Computed values

crystal	method	plasma energy of the free electrons [eV]
Ruddlesden–Popper Sr₄V₃O₁₀	r2SCAN, from the optical spectrum	2.49